loss of one H atom from adsorbed Mo(CH2CHCH2) to the Mo(321) surface, leaving Mo(CH2CCH2)* and H* / rev-vdW-DF2 / C-H distance in the transition state (breaking bond): 1.53 Å / magnitude of the transition state's imaginary frequency (rigid slab): 806 cm-1 / net Bader charge on the adsorbate in the transition state: -1.19 e / zero-point correction to the forward barrier: -0.18 eV
amorphous Ga2O3, O atom (bonded to 3 Ga; 2.82 Å from the defect) at an O vacancy holding one H (charge -1; as H on metal; the missing O was bonded to 4 Ga; nearest metals Ga at 1.2 Å, Ga at 1.5 Å, Ga at 3.2 Å, Ga at 3.4 Å and Ga at 3.4 Å) / r²SCAN (remark: not checked against measurements; a learned potential made the glass; metals trap two of the electrons, and in HSE06 such forms are almost never as stable as charge +1; without the cell's charged background, about 0.2 eV higher per unit of positive charge; with the core hole its sign may differ) / initial-state O 1s binding-energy shift (relative to its element's mean in the defect-free film): 0.42 eV / initial-state O 1s binding-energy shift (relative to the same atom without the defect): 0.11 eV
bixbyite diindium trioxide, Cu(In) center, charge -1, spin 1/2, on the In site with 6 O at a mean 2.19 Å, about C2 symmetry, nucleus: Cu with 4 O at 1.99 to 2.17 Å, part of the defect and with the most spin / DD-PBE0 on HSE06 geometries (remark: transition-metal guests' couplings missed their lab check; the orbital term is left out, and may be large) / axial ⁶³Cu hyperfine coupling b (A∥ = a + 2b): -289 MHz
slab model of the monoclinic HfO2 (010) surface (P21/c, free-standing, 6 cation layers), per face and per 26 Å² cell: 2 O exchanged, each for 2 F / one-shot HSE06 on r²SCAN+rVV10 orbitals and geometries (remark: not checked against measurements; the k-mesh can miss a band edge) / electron affinity (from the bulk band edge, mean of both faces): 4.07 eV
vacancy-compensated Ca-doped Hf0.5Zr0.5O2 (monoclinic, P21/c) with 6.25% Ca on cation sites and 3.12% vacancies on O sites, zero stress, one Hf15Zr15Ca2O62 special quasirandom structure (SQS) / HSE06 / mean static permittivity (at fixed strain): 17.8 / lowest principal static permittivity (at fixed strain): 15.3 / middle principal static permittivity (at fixed strain): 18.6 / highest principal static permittivity (at fixed strain): 19.5
the gas-phase protolysis TaCl5 + HI → TaCl4I + HCl / transition-state theory with Eckart tunneling on PW6B95-D3(BJ)//ωB97X-D3(BJ) (remark: the same calculation in ωB97M-V missed its lab check on rates) / log10 of the rate constant in cm³ molecule⁻¹ s⁻¹ (100 °C, high-pressure limit): -16.7 / log10 of the rate constant in cm³ molecule⁻¹ s⁻¹ (200 °C, high-pressure limit): -15.9 / log10 of the rate constant in cm³ molecule⁻¹ s⁻¹ (300 °C, high-pressure limit): -15.4 / log10 of the rate constant in cm³ molecule⁻¹ s⁻¹ (400 °C, high-pressure limit): -15.0
4H polytype of SiC (P6₃mc) with bismuth substituted for 6.25% of its carbon atoms (3.0×10²¹ dopants per cm³), charge-neutral periodic doping, hexagonal site bonded to 4 silicon atoms, cell fixed to the undoped r2SCAN lattice, dopant site symmetry 3m, no spin-orbit interaction / TASK on r²SCAN geometries (remark: not checked against measurements; another form is close in energy, and other methods may prefer it; the valence band edge is ill-defined) / theoretical mean energy of the second-lowest majority-spin impurity band in the gap (above the valence band edge): 1.22 eV / theoretical bottom of the second-lowest majority-spin impurity band in the gap (above the valence band edge): 0.36 eV / theoretical top of the second-lowest majority-spin impurity band in the gap (above the valence band edge): 2.34 eV / filling of the second-lowest majority-spin impurity band in the gap: 97 % / share on Bi of the second-lowest majority-spin impurity band in the gap: 33 % / share on Bi's neighbors of the second-lowest majority-spin impurity band in the gap: 23 %
Cl- and NH-capped β-Si3N4(0001) (6.0 and 6.0 sites/nm², respectively), Mo(CO)6 adsorbed, A = 1.50 nm² per cell / transition-state theory on optB88-vdW//r²SCAN+rVV10 (remark: not checked against measurements) / log10 of the rate constant of molecular desorption in s⁻¹ (150 °C): 12.2
model 2 of an amorphous SiO2 film on amorphous InGaZnO4, O atom (bonded to 2 Si at 1.54 to 1.66 Å with an angle of 160°; 2.4 Å from the defect's centre; 2.8 Å into the amorphous SiO2 from the interface) at an O vacancy (charge +2; 0.4 Å into the amorphous SiO2 from the interface) in a stack / r²SCAN ΔSCF on HSE06 geometries (remark: atoms' shifts narrowly missed their lab check; one small model of the interface; includes a wider rearrangement of the stack; a final state kept from drawing electrons into an empty level) / core-level O 1s binding-energy shift (relative to the same atom without the defect): 1.95 eV
SiHCl2 adsorbed on Si-terminated C49-TiSi2(021) (axes a < c < b) / RPBE//rev-vdW-DF2 (remark: the same calculation in rev-vdW-DF2 missed its lab check) / formation energy (against HCl(g), SiH4(g) and H2(g)): -1.60 eV
one Li atom on free-standing monolayer 1H-MoS2 with one S vacancy in the upper face, where it lands from above / r²SCAN+rVV10 / Bader charge of Li: 0.91 e / Hirshfeld moment of Li: 0.01 μB / net spin moment: 1 μB / shortest Li-S distance: 2.61 Å / shortest Li-Mo distance: 2.94 Å
scission of SiHF* into SiF* and H* on Si-terminated MnP-type RhSi(011) (cell axes ordered b < a < c) / optB88-vdW//rev-vdW-DF2 (remark: the same calculation in rev-vdW-DF2 missed its lab check) / activation barrier from the adsorbed reactant: 0.45 eV